{"compound": "baddeleyite (zirconia)", "system": "tellurium dopant on an oxygen site, O site in a shell of 4 Zr, mean radius 2.21 Å, charge states +5 and +4 with net moments of 1 μB and 0 μB respectively, the +4 state being metastable", "method": "r²SCAN", "remark": "it has rearranged away from the named sites; one charge is never the lowest (negative U); an unsure charge correction; such values missed their lab check", "ΔE_rel at q = +5, initial geometry q = +4 [eV]": 0.77, "dimensionless Huang–Rhys coupling constant S for the defect relaxing in charge state +5 from its charge +4 geometry": 22, "effective vibrational quantum ħΩ at charge +5 along the generalized coordinate Q between charge states +5 and +4 [meV]": 26, "ΔE_rel at q = +4, initial geometry q = +5 [eV]": 0.83, "dimensionless Huang–Rhys coupling constant S for the defect relaxing in charge state +4 from its charge +5 geometry": 23, "effective vibrational quantum ħΩ at charge +4 along the generalized coordinate Q between charge states +5 and +4 [meV]": 27}
{"compound": "amorphous In-Zn oxide (In:Zn = 1:3)", "system": "O atom (bonded to 4 Zn at 1.94 to 2.22 Å), defect-free, quenched sample 4", "method": "r2SCAN with semicore states", "remark": "such values missed their lab check; a learned potential made the glass", "¹⁷O quadrupolar coupling constant C_Q [MHz]": 2.69}
{"compound": "interstitial fluorine beneath the stepped Mo(321) surface", "system": "adsorbate density 5.4 F nm⁻² (3/cell), lowest-energy subsurface position of the weakest-bound atom for depths down to 2.15 Å, remaining adsorbates on the surface", "method": "r2SCAN+rVV10 on rescaled rev-vdW-DF2 geometries", "remark": "the same calculation in rev-vdW-DF2 missed its lab check on pure metals", "E_rel with respect to F_ads [eV]": 5.56}
{"compound": "Si2CN4", "space_group": "Aea2", "system": "P on C's site, with chemical potentials relative to the elements of -1.09 eV for P and 0 eV for C", "method": "r2SCAN with HSE06 band edges", "remark": "the host itself is unstable; the chemical potentials are unsure; not converged with the cell's size; not checked against measurements", "ΔEf(q = +1) with the Fermi energy at the VBM [eV]": 1.17, "ΔEf(q = -1) with the Fermi energy at the VBM [eV]": 4.63}
{"compound": "polar orthorhombic (space group No. 29) HfO₂ co-substituted with La (6.25% of cation sites) and Ce (3.12% of cation sites) plus compensating O-site vacancies (1.56% of O sites)", "system": "0 GPa, Hf₂₉La₂CeO₆₃ quasirandom supercell, single configuration, single domain, 1-axis on the long axis, 3-axis on the polarization vector as defined from cubic fluorite", "method": "HSE", "remark": "not checked against measurements", "C44 [GPa]": 89, "C55 [GPa]": 71, "C66 [GPa]": 111}
{"compound": "amorphous InGaZnO4 of low density (5.53 g/cm³)", "system": "O atom (bonded to 1 In, 1 Ga and 1 Zn; 3.79 Å from the defect) at an O vacancy holding one H (charge +1; as H on metal; the missing O was bonded to 1 In, 1 Ga and 1 Zn; nearest metals Zn at 1.9 Å, In at 2.1 Å, Ga at 2.7 Å, Zn at 3.4 Å and Zn at 3.4 Å)", "method": "r²SCAN", "remark": "such values missed their lab check; a learned potential made the glass; includes a lasting rearrangement of the glass; the sign means little, as η is near 1", "¹⁷O quadrupolar coupling constant C_Q [MHz]": 4.43, "quadrupole asymmetry parameter η": 1}
{"compound": "bare Ru(0001) versus methylated amorphous SiO₂ (a model of SiOCH), with 2.8 Si-CH₃ and 1.4 OH per nm²", "system": "initial uptake of tricarbonyl(2,3-dimethylbutadiene)ruthenium after the inhibitor aniline (100 Pa; a layer with a one-molecule gap in each cell wherever it stays), precursor partial pressure 10 Pa", "method": "transition-state theory on r2SCAN+rVV10 (no better than guessing on published processes)", "remark": "this method missed its lab check on sticking probabilities; first steps on ideal surfaces, not a film's selectivity; one patch of a glass that a learned potential made; the limits are for a further step that takes 1 s or no time; the slab may have a lower form; this approach missed its lab check on selectivity; uptake on Ru(0001) may be too high; uptake on SiOCH is rough", "lower bound on log10 of the ratio of uptake rates, Ru(0001) to SiOCH, at 250 °C": 12.0, "lower bound on log10 of the ratio of uptake rates, Ru(0001) to SiOCH, at 350 °C": 11.1, "upper bound for the uptake rate on Ru(0001) relative to that on SiOCH, as log10, at 250 °C": 13.6, "upper bound for the uptake rate on Ru(0001) relative to that on SiOCH, as log10, at 350 °C": 13.7}
{"compound": "Si on P's site in free-standing monolayer phosphorene", "method": "r2SCAN+rVV10 + spin-orbit coupling", "remark": "such values missed their lab check", "acceptor level (0/-) above Ev [eV]": 0.77, "acceptor level (0/-) below Ec [eV]": 0.26, "vacuum-referenced (0/-1) charge transition level [eV]": -4.42}